Calculated properties

Task: estimate the hybrid DFT (HSE06) result for W_Nb (site 5 of 7) in HfNb₇C₆Si₂ in P3m1, no. 156 (3.57% W) (remark: doubtful: a reported test of magnetic order or of stability may not show what is said of it).
Answer: density of states within about 0.4 eV of the Fermi level 0.309 states/eV per atom

Q: What does r2SCAN+SOC give for RuSn₅Pb₃ in P6̄2m, no. 189 (remark: doubtful: the cell and its end members may not have kept one structure)?
A: The energy of mixing from RuSn8 and RuPb8 in the P-62m structure is -5.964 meV/atom.

Task: estimate the optB86b-vdW result for neutral V_Zr in ZrPtS₃Te in P3m1, no. 156 (24-atom cell, from the pure elements) (remark: doubtful: it includes the strain energy of another functional's geometry).
Answer: formation energy 7.70 eV

Task: estimate the DFT (r2SCAN) result for Sb_Sn (site 1 of 3) in TiFe₆Sn₆ in P6/mmm, no. 191 (1 in 18) (remark: not the ground state).
Answer: substitution energy 0.12 eV